Computed values

Within r2SCAN+U, monoclinic Y2VO5 [C2/c] is found to have a crystallographic density D_x of 4.57 g/cm³ and a decomposition energy (negative if stable) of 68 meV atom⁻¹.
Sr2MnReO6 [C2/m] was studied in r2SCAN+U, where its crystallographic density D_x equals 6.66 g/cm³ and its Fermi-level density of states equals 0.324 per eV per atom.
Within DFT-PBEsol, tetragonal Ti4NbBi4 [I4/m] is found to have a crystallographic density D_x of 9.32 g/cm³, a decomposition energy (negative if stable) of -10 meV atom⁻¹ and a Fermi-level density of states of 0.79 per eV per atom.
orthorhombic Gd2ZrO5 [Cmcm] was studied in DFT-r2SCAN, where its crystallographic density D_x equals 6.23 g/cm³, its decomposition energy (negative if stable) equals 54 meV atom⁻¹ and its atomisation energy per atom equals 7.20 eV/atom.
monoclinic KYBeF6 [P21/m] was studied in DFT-r2SCAN, where its crystallographic density D_x equals 3.54 g/cm³, its decomposition energy (negative if stable) equals -19 meV atom⁻¹ and its atomisation energy per atom equals 5.45 eV/atom.
cubic V6NiGa [Pm-3] was studied in DFT-r2SCAN, where its crystallographic density D_x equals 6.92 g/cm³, its decomposition energy (negative if stable) equals 38 meV atom⁻¹ and its Fermi-level density of states equals 1.06 per eV per atom.
Within DFT-r2SCAN, Na2PtH6 [Fm-3m] is found to have a crystallographic density D_x of 4.28 g/cm³, a decomposition energy (negative if stable) of -87 meV atom⁻¹ and an atomisation energy per atom of 2.86 eV/atom.
Within r2SCAN+U, NaCa3Fe3AlSi8O24 [P1] is found to have a crystallographic density D_x of 3.58 g/cm³ and a decomposition energy (negative if stable) of 1 meV atom⁻¹.